First-principles data

vacancy-compensated Sr-doped ZrO₂ (monoclinic, P21/c) with 3.12% Sr on cation sites and 1.56% vacancies on O sites, coherent with the (001) plane of the polar phase at +1% biaxial strain, in its own most stable orientation, one SQS supercell (Zr₃₁SrO₆₃); r²SCAN+rVV10; mean Z* of Sr 2.67 e; mean Z* of Zr 5.27 e; mean Z* of O -2.63 e
monoclinic (P21/c) HfO2 with Sr on 3.12% of the cation sites and compensating vacancies on 1.56% of the O sites, clamped to the polar phase's (001) plane at +1% biaxial strain, in its own lowest orientation, one quasi-random Hf31SrO63 cell; r²SCAN+rVV10; mean Z* of Sr 2.67 e; mean Z* of Hf 5.10 e; mean Z* of O -2.55 e
vacancy-compensated Sr-doped Hf₀.₅Zr₀.₅O₂ (monoclinic, P21/c) with 3.12% Sr on cation sites and 1.56% vacancies on O sites, coherent with the (001) plane of the polar phase at -3% biaxial strain, in its own most stable orientation, one SQS supercell (Zr₁₆Hf₁₅SrO₆₃); r²SCAN+rVV10; mean Z* of Sr 2.70 e; mean Z* of Hf 5.18 e; mean Z* of Zr 5.25 e; mean Z* of O -2.61 e
Sr-substituted ZrO₂ in the tetragonal P42/nmc structure (6.25% of cation sites, filled layer by layer in adjacent planes normal to the polar phase's c axis) with charge-balancing vacancies on 3.12% of the O sublattice, relaxed lattice, Zr₃₀Sr₂O₆₂ simulation cell; r²SCAN+rVV10 (remark: the tetragonal cell is distorted, and is tetragonal only on average); mean Z* of Sr 2.60 e; mean Z* of Zr 5.40 e; mean Z* of O -2.70 e
tetragonal (P42/nmc) HfO2 with Sr on 6.25% of the cation sites and compensating vacancies on 3.12% of the O sites, clamped to the polar phase's (111) plane at +2% biaxial strain, in its own lowest orientation, one quasi-random Hf30Sr2O62 cell; r²SCAN+rVV10 (remark: the tetragonal cell is distorted, and is tetragonal only on average); mean Z* of Sr 2.58 e; mean Z* of Hf 5.17 e; mean Z* of O -2.58 e